Computed values

AlNbO4 [Cmcm] was studied in rSCAN (remark: doubtful: it includes the strain energy of another functional's geometry), where its formation energy equals -3.0 eV per atom.